DFT results

Formula; Space group; System; Functional; Remark; Result
CuB4O7; Cmcm; Ge substituting for B (site 2 of 2), 1 in 16; r²SCAN; -; "total spin magnetic moment of the cell 3 μ_B; max. atomic spin moment ms 0.586 μ_B"
CsKAs2P; Fmmm; Ge_As, 1 in 12; r²SCAN; -; "total spin magnetic moment of the cell 1 μ_B; max. atomic spin moment ms 0.147 μ_B"
Mg5VO6; C2/m; S_O (site 2 of 2), 1 in 18; r2SCAN+D3(BJ); -; "total spin magnetic moment of the cell 9 μ_B; max. atomic spin moment ms 2.384 μ_B"
Ba2ScBiO6; R-3; neutral Li_i, 30-atom cell; optPBE-vdW; doubtful: the moment doesn't fit the electron count, so bands are partly filled on this k-mesh; "total spin magnetic moment of the cell 0.650 μ_B; max. atomic spin moment ms 0.135 μ_B"
zinc-blende GaAs; -; Ru_Ga, 1 in 16; rev-vdW-DF2; doubtful; "total spin magnetic moment of the cell 0.336 μ_B; max. atomic spin moment ms 0.166 μ_B"
Sr2LaTaO6; P21/c; Ca_La, 1 in 4; r²SCAN; -; "total spin magnetic moment of the cell 1 μ_B; max. atomic spin moment ms 0.133 μ_B"
ordered Sn0.5Si0.5O2; Cmmm; Bi_Si, 1 in 4; PBEsol+D3; doubtful; "total spin magnetic moment of the cell 0.130 μ_B; max. atomic spin moment ms 0.028 μ_B"
beta′-MoO3; -; Au_Mo (6-fold site), 1 in 8; r2SCAN+rVV10; -; "total spin magnetic moment of the cell 1 μ_B; max. atomic spin moment ms 0.805 μ_B"
Cs2TeCl4Br2; I4/mmm; neutral V_Cs, 36-atom cell; TPSS; doubtful: the moment doesn't fit the electron count, so bands are partly filled on this k-mesh; "total spin magnetic moment of the cell 0.750 μ_B; max. atomic spin moment ms 0.030 μ_B"
LaTaO4; Cmc21; Nb substituting for La, 1 in 4; PBEsol; doubtful; total spin magnetic moment of the cell 1.464 μ_B
In3P2As; Pmm2; neutral In_As, 24-atom cell; r²SCAN; doubtful: the moment doesn't fit the electron count, so bands are partly filled on this k-mesh; "total spin magnetic moment of the cell 0.782 μ_B; max. atomic spin moment ms 0.122 μ_B"
M-type LuTaO4; C2/c; Mn substituting for Lu, 1 in 4; r2SCAN+rVV10; -; "total spin magnetic moment of the cell 4 μ_B; max. atomic spin moment ms 3.469 μ_B"